DFT results

We ran r²SCAN on the recoil ejection of H from the surface of Si0.5Ge0.5(100)-(2×1):H surface (initially one H per dimer atom) with HF added at a coverage of 1.6 nm⁻² (hydrogen at the very top of the slab, attached through 1 H–Ge bond, recoiling perpendicularly outward, 0 K, 1.22 nm² cell) (remark: not checked against measurements) and found that its ΔE for removal of neutral H to infinity (all atoms frozen) is 3.17 eV.
We ran ωB97X-D3(BJ) on the gas-phase ligand exchange TiH2Br2 + BH3 → TiH3Br + BH2Br and found that its length of the first reactant's titanium–bromine bond undergoing reaction is 2.31 Å, its MBO(Ti–Br) for the reacting bond in the first reactant is 1.17, its net charge on the Ti atom in reactant 1 by Hirshfeld partitioning is 0.41 e, its length of the reacting B–H bond in the second reactant is 1.20 Å, its B-H Mayer BO (reacting bond, reactant 2) is 0.98 and its q(B) (Hirshfeld, second reactant) is 0.18 e.